Computed values

Calculations on B20 CoSi (P213) (on the lattice of CoGe) with r2SCAN meta-GGA yield a calculated energy band gap of 0.00 eV. With rev-vdW-DF2, we obtain for GeSc4Te7 (P-3m1, #164) (ε_biax = +0.8% in the (0001) plane) a calculated energy band gap of 0.44 eV. Calculations on Bi2RuAlO6 (R-3, #148) with HSE06 hybrid DFT yield a calculated energy band gap of 0.00 eV. With HSE06 hybrid DFT, we obtain for ordered WS0.5Se1.5 (P-3m1, #164) (ordering with P-3m1 symmetry, 20% of pairs unlike) a calculated energy band gap of 1.25 eV. With LAK, we obtain for PbTiO2S (P4/mmm, #123) a calculated energy band gap of 0.70 eV. Calculations on W2Mg3 (Fmmm, #69) with DFT (PBE) yield a calculated energy band gap of 0.00 eV. With DFT (PBEsol), we obtain for AgNi2Sn (Pmm2, #25) a calculated energy band gap of 0.00 eV. With PW91, we obtain for rhombohedral BaTiO3 (R3m, #160) a calculated energy band gap of 2.52 eV. When BaTiO3 (tetragonal, P4mm) is measured, the band gap is 3.3 eV.